Calculated properties

When a (0001) slab of K3V3O8 (space group P-3m1) is calculated with r2SCAN+rVV10 (remark: the crystal distorts in a learned potential), the electron affinity at the semilocal level is 3.40 eV and the semilocal ionization energy is 4.15 eV.

We ran r2SCAN+rVV10 on a (100) slab of Ba2InTaO6 (space group Fm-3m) (remark: from the mean of two faces 2.0 eV apart) and found that its electron affinity at the semilocal level is 0.47 eV and its semilocal ionization energy is 5.28 eV.

When a (010) slab of CsTmHgS3 (space group Cmcm) is calculated with r2SCAN+rVV10 (remark: 4f levels left out), the electron affinity at the semilocal level is 0.85 eV and the semilocal ionization energy is 3.29 eV.

When a (11-1) slab of Ba2SrWO6 (space group C2/m) is calculated with r2SCAN+rVV10 (remark: from the mean of two faces 1.2 eV apart; about 0.9 eV more on a face of like energy), the electron affinity at the semilocal level is 1.65 eV and the semilocal ionization energy is 4.96 eV.

We ran r2SCAN+rVV10 on a (310) slab of MgCr2O4 (space group Fd-3m) and found that its electron affinity at the semilocal level is 2.44 eV and its semilocal ionization energy is 5.21 eV.

When the (010) surface of SrSbO2Cl (space group Cmcm) is calculated with r2SCAN+rVV10 (remark: about 0.6 eV less on a face of like energy), the electron affinity at the semilocal level is 2.41 eV and the semilocal ionization energy is 6.02 eV.

When a (100) slab of monoclinic ZnP2 is calculated with r2SCAN+rVV10, the electron affinity at the semilocal level is 3.59 eV and the semilocal ionization energy is 4.54 eV.

When a (010) slab of CaZnSe2 (space group Pmn21) is calculated with r2SCAN+rVV10 (remark: about 2.3 eV more on a face of like energy), the electron affinity at the semilocal level is 1.83 eV and the semilocal ionization energy is 3.84 eV.

When the (101) surface of Zn2GeSe4 (space group I-42m) is calculated with r2SCAN+rVV10, the electron affinity at the semilocal level is 4.13 eV and the semilocal ionization energy is 6.11 eV.

When a (001) slab of HfZr2N4 (space group Cmcm) is calculated with r2SCAN+rVV10, the electron affinity at the semilocal level is 5.15 eV and the semilocal ionization energy is 5.35 eV.

We ran r2SCAN+rVV10 on a (100) slab of NdLuO3 (space group Pnma) (remark: about 0.3 eV more on a face of like energy; 4f levels left out) and found that its electron affinity at the semilocal level is 0.71 eV and its semilocal ionization energy is 5.72 eV.

We ran r2SCAN+rVV10 on a (210) slab of ZrO2 (space group Pca21) and found that its electron affinity at the semilocal level is 2.44 eV and its semilocal ionization energy is 6.84 eV. In the lab, ZrO2 (phase not stated) shows an electron affinity of 2.07 eV.

When the (10-10) surface of wurtzite AlN (space group P63mc) is calculated with r2SCAN+rVV10, the electron affinity at the semilocal level is 1.17 eV and the semilocal ionization energy is 6.23 eV. Experimentally, AlN (P63mc) has an electron affinity of 1.9 eV and an ionisation energy of 9.5 eV (air-exposed epitaxial film, unchanged after sputter and anneal, synchrotron ARUPS).

We ran r2SCAN+rVV10 on the (100) surface of MgHg3Se4 (space group P-43m) and found that its electron affinity at the semilocal level is 5.36 eV and its semilocal ionization energy is 5.65 eV.

When a (01-12) slab of Rb2LiGaF6 (space group R-3m) is calculated with r2SCAN+rVV10, the electron affinity at the semilocal level is -0.07 eV and the semilocal ionization energy is 7.46 eV.

We ran r2SCAN+rVV10 on a (0001) slab of MgC2S2O6F6 (space group R-3) and found that its electron affinity at the semilocal level is 0.63 eV and its semilocal ionization energy is 8.32 eV.

We ran r2SCAN+rVV10 on a (001) slab of CaFe2O4-type CaGa2O4 and found that its electron affinity at the semilocal level is 1.50 eV and its semilocal ionization energy is 5.61 eV.

When the (10-10) surface of wurtzite BeSe (space group P63mc) is calculated with r2SCAN+rVV10, the electron affinity at the semilocal level is 2.47 eV and the semilocal ionization energy is 6.11 eV.

We ran r2SCAN+rVV10 on the (110) surface of CdIn2GeN4 (space group I-42m) (remark: edges about 0.5 eV higher on a face of like energy) and found that its electron affinity at the semilocal level is 5.26 eV and its semilocal ionization energy is 5.70 eV.

We ran r2SCAN+rVV10 on a (110) slab of GeS2-II and found that its electron affinity at the semilocal level is 3.77 eV and its semilocal ionization energy is 6.59 eV.

When a (110) slab of CaLaAlO4 (space group I4mm) is calculated with r2SCAN+rVV10 (remark: about 1.4 eV less on a face of like energy), the electron affinity at the semilocal level is 2.67 eV and the semilocal ionization energy is 6.07 eV.

When the (100) surface of MgAl2O4 spinel (space group Fd-3m) is calculated with r2SCAN+rVV10 (remark: a learned potential puts a cut that couldn't be used 0.15 J/m² lower), the electron affinity at the semilocal level is 0.64 eV and the semilocal ionization energy is 6.85 eV.

When a (211) slab of La2Zr2O7 (space group Fd-3m) is calculated with r2SCAN meta-GGA, the electron affinity at the semilocal level is 1.11 eV and the semilocal ionization energy is 5.67 eV.

We ran r2SCAN+rVV10 on the (20-1) surface of CoCr2Se4 (space group C2/m) and found that its electron affinity at the semilocal level is 5.04 eV and its semilocal ionization energy is 5.41 eV.

When a (0001) slab of K2Sn2O3 (space group R-3m) is calculated with r2SCAN+rVV10 (remark: the crystal distorts in a learned potential), the electron affinity at the semilocal level is 1.40 eV and the semilocal ionization energy is 2.54 eV.

We ran r2SCAN meta-GGA on a (010) slab of AgMgInSe3 (space group Cm) and found that its electron affinity at the semilocal level is 4.79 eV and its semilocal ionization energy is 5.46 eV.

We ran r2SCAN+rVV10 on the (0001) surface of skippenite (Bi2TeSe2) (space group R-3m) and found that its electron affinity at the semilocal level is 4.62 eV and its semilocal ionization energy is 5.47 eV.

We ran r2SCAN meta-GGA on the (01-12) surface of GdScO2 (space group R-3m) and found that its electron affinity at the semilocal level is 2.52 eV and its semilocal ionization energy is 3.02 eV.

When a (013) slab of BaY2NiO5 (space group Immm) is calculated with r2SCAN+U+rVV10 (remark: from the mean of two faces 0.6 eV apart; about 1.0 eV more on a face of like energy), the electron affinity at the semilocal level is 1.94 eV and the semilocal ionization energy is 4.56 eV.

We ran r2SCAN+rVV10 on the (111) surface of Ca2PbO4 (space group Pbam) and found that its electron affinity at the semilocal level is 3.47 eV and its semilocal ionization energy is 5.42 eV.

We ran r2SCAN+rVV10 on a (010) slab of CaCd3O4 (space group Cmmm) (remark: from the mean of two faces 0.7 eV apart) and found that its electron affinity at the semilocal level is 3.95 eV and its semilocal ionization energy is 4.73 eV.

When the (10-11) surface of BaPb2Br6 (space group P-31m) is calculated with r2SCAN+rVV10, the electron affinity at the semilocal level is 3.03 eV and the semilocal ionization energy is 6.65 eV.